{"compound": "NaLiRh5CuAu4In20(100) slab", "space_group": "Cm", "method": "r2SCAN meta-GGA", "remark": "on the NaCuAuIn2 side of (100), C next to Cu and Na, O to In and Na", "r2SCAN CO2* dissociation barrier [eV]": 1.48, "r²SCAN barrier height E_b for dissociative chemisorption of gaseous CO2 [eV]": 0.62, "E_TS for CO2 dissociation in r2SCAN [eV]": 0.62}
{"compound": "Rh3In5AlTe(100) slab", "space_group": "Fmm2", "method": "r2SCAN meta-GGA", "remark": "on (100), C next to Rh, O to Al and In", "r2SCAN CO2* dissociation barrier [eV]": 0.61, "E_ads(dissociated CO2, adjacent fragments, r2SCAN) [eV]": -1.41}